First-principles data

[binary-encounter-Bethe (BEB) theory on G0W0 levels//ωB97X-D3(BJ)] gaseous GeH3(iPr), name: isopropylgermane (remark: not checked against measurements): total electron-impact ionization cross section Q_ion(100 eV) = 13.0 Å², total electron-impact ionization cross section Q_ion(200 eV) = 9.99 Å², total electron-impact ionization cross section Q_ion(500 eV) = 5.69 Å², total electron-impact ionization cross section Q_ion(1000 eV) = 3.41 Å²
[hybrid DFT (HSE06)] H at an interstitial site of a-InGaSnZnO (In:Ga:Sn:Zn = 2:1:1:2), 145-atom cell, configuration 6 (remark: a learned potential made the glass; the activation energy is too high, to judge by measurements on In-Ga-Zn oxides): macroscopic migration barrier, highest saddle on the easiest long-range path minus deepest-site energy, q = +1 = 1.66 eV
[DD-RSH-CAM] orthorhombic antimony trisulfide, Nb-for-Sb substitution, Wyckoff position 4c, coordinated by 5 S at an average distance of 2.70 Å (remark: less sure for a partly filled d or f shell; a charge may not be stable; the carriers may be the host's own): (2-/4-) CTL above the VBM = 1.63 eV, (2-/4-) CTL below the CBM = 0.18 eV
[r2SCAN on r2SCAN+rVV10 geometries] a free-standing (100) film of 6 cation layers cut from rutile (P42/mnm) GeO2, 2×2 cell, with 3 H2O taken up on each face per 51 Å² cell (remark: not checked against measurements): E − E(bulk P42/mnm rutile + free H2O) at 0 K = 29.4 meV per cation
[RPBE ΔSCF on r2SCAN+rVV10 geometries] clean Cu(111), C atom (bonded to H and 2 C, and to Cu of the surface; one of 2 alike) of intact adsorbed benzaldehyde, at a coverage of 1.14/nm² (remark: not checked against measurements): core-level C 1s binding-energy shift (relative to C bonded to H and 2 C in gaseous benzaldehyde, C-C 1.38 to 1.39 Å, after adding the adsorbate-free surface's work function) = -1.60 eV
[DD-RSH-CAM] hafnon (hafnium silicate), K-for-Si substitution: nearest-neighbor K-O distance (charge state +3) = 2.33 Å, off-center distance of the K dopant, charge state +3 = 1.27 Å, nearest-neighbor K-O distance (charge state +2) = 2.26 Å, off-center distance of the K dopant, charge state +2 = 1.43 Å, nearest-neighbor K-O distance (charge state +1) = 2.25 Å, off-center distance of the K dopant, charge state +1 = 1.42 Å
[harmonic transition-state theory on rev-vdW-DF2] reaction Co(tmeda)Cl2* → Co(CH3N(CH2)CH2CH2N(CH3)CH3)Cl2* + H* on Co/Si-terminated CoSi(100) precovered with 2.6 N(CH3)2 per nm², 1.56 nm² cell, tmeda: tetramethylethylenediamine (remark: this method missed its lab check on clean surfaces' barriers; an adsorbed state may be short-lived; the barrier may be far too high, as the path may not begin at the reactant's lowest pose; may be too fast, as any rise to the separated fragments isn't counted): log10 of the forward rate coefficient in s⁻¹ at 200 °C = -2.4, log10 of the forward rate coefficient in s⁻¹ at 300 °C = 0.3, log10 of the forward rate coefficient in s⁻¹ at 400 °C = 2.3
[HSE06 on r2SCAN geometries] amorphous oxide with a metal composition of In:Ga:Zn = 1:3:6, O atom (bonded to 2 Ga and 2 Zn; 3.80 Å from the defect) at interstitial H (charge +1; as a hydroxyl; nearest metals Zn at 2.3 Å, Ga at 2.5 Å, Ga at 2.6 Å, Zn at 2.7 Å and Ga at 3.1 Å) (remark: such values missed their lab check; a learned potential made the glass): oxygen-17 quadrupolar coupling C_Q = -2.35 MHz
[hybrid DFT (HSE06)] N on O's site near the interface of amorphous HfO2 on amorphous In3GaZn2O8, 2.6 Å into the amorphous In3GaZn2O8 from interface 1, at a site bonded to 3 In + 1 Zn (remark: one site in one model; the glass itself may hold the carrier; includes a wider rearrangement of the stack; not converged with the cell's size; its depth differs with its charge; this method missed its lab check; includes rebonding): E − EV of amorphous In3GaZn2O8 for the vertical +4 → +5 transition = -0.14 eV, energy gained by relaxing the defect in charge state +5 from the geometry of charge state +4 = 1.88 eV, offset ΔQ of the potential energy minima in the configuration coordinate diagram, +5/+4 = 13.0 amu^½ Å
[HSE06-D3(BJ)//r2SCAN+rVV10] clean (110) surface of InSb, reaction H2S(g) → SH* + H* (dissociative adsorption; SH goes to the In atom and H to the Sb atom) at two bonded surface atoms (bare In and bare Sb), 1.80 nm² surface cell (remark: not checked against measurements): adsorption energy prior to reaction, negative for binding = -0.80 eV, reaction energy ΔE, separated reactants → product = -0.35 eV, reaction energy at the most stable site found, from separated reactants to product = -0.69 eV
[r2SCAN+rVV10//rev-vdW-DF2] BH3(ads) → BH2(ads) + H(ads) on Me-amd-precovered (3.1 nm⁻²) Ru(0001), 1.59 nm² cell, Me-amd: N,N'-dimethylacetamidinate (remark: the same calculation in rev-vdW-DF2 missed its lab check on clean surfaces' barriers; any barrier to entering the layer is left out): apparent activation barrier, referenced to the gas-phase reactant = -2.72 eV
[DFT (r2SCAN)] amorphous indium zinc oxide with an atomic In:Zn ratio of 2:1, O atom (bonded to 3 In and 1 Zn; 3.81 Å from the defect) at interstitial H (charge -1; as a hydroxyl; nearest metals Zn at 2.5 Å, Zn at 2.6 Å, Zn at 2.6 Å, In at 2.7 Å and In at 2.8 Å) (remark: such values missed their lab check; a learned potential made the glass; it may ionize in a larger cell; metals trap two of the electrons, and in HSE06 such forms are almost never as stable as charge +1): oxygen-17 quadrupolar coupling C_Q = -1.80 MHz, asymmetry parameter η of the electric field gradient tensor = 0.81
[rev-vdW-DF2] a-SiO2 with 4.1 surface OH sites per nm², band of the symmetric C-H stretch of CH2 bonded to C and Si (one mode per cell) at the reacting site after the step O-H* + O-Si(nPr)Cl2* → (O)2Si(nPr)Cl* + HCl (earlier: Si(nPr)Cl3 binds at O-H and loses Cl as HCl), cell area 1.5 nm² (remark: such values missed their lab check in r2SCAN+rVV10; one small patch, and a learned potential made the glass; the product may have lower forms): harmonic normal-mode frequency = 2917 cm-1
[binary-encounter-Bethe (BEB) theory on G0W0 levels//ωB97X-D3(BJ)] gaseous ZnF, name: zinc monofluoride (remark: not checked against measurements): kiz (Maxwellian, Te = 2 eV) = 1.2e-16 m³/s, kiz (Maxwellian, Te = 3 eV) = 8.7e-16 m³/s, kiz (Maxwellian, Te = 5 eV) = 5.4e-15 m³/s, kiz (Maxwellian, Te = 10 eV) = 2.8e-14 m³/s
[B3LYP-D4/C-PCM] aqueous cleavage of the Si-N bond of SiCl(OH)2-NHSiH3 (a cluster model of nitride with leftover Cl) by HO2⁻ (keeping its O-O bond), extra explicit waters: 3, etchant: 1 M, mechanism: associative (remark: this method missed its lab check; ωB97M-V's Si-N barriers are far below those from measured etch rates): G(top) − G(bottom) at 25 °C for the two points that set the ωB97M-V barrier = 52.3 kJ/mol
[r2SCAN+rVV10] N dangling bond (backed by two Si) near the interface of Si3N4 on GaN(1-100), 3.1 Å into the amorphous Si3N4 from interface 1, total charge 0, reaction: N• + H2 → N-H + H (remark: one path at one site in one model; not checked against measurements): initial-state energy, EIS, with the lone neutral dangling bond and H2 in the gas phase as the energy zero = 0.72 eV, apparent activation energy relative to the separated neutral dangling bond and gas-phase H2 = 1.02 eV, ΔEFS vs. DB⁰ + H2(g) = 0.16 eV, energy of the separated products relative to the separated reactants = 0.31 eV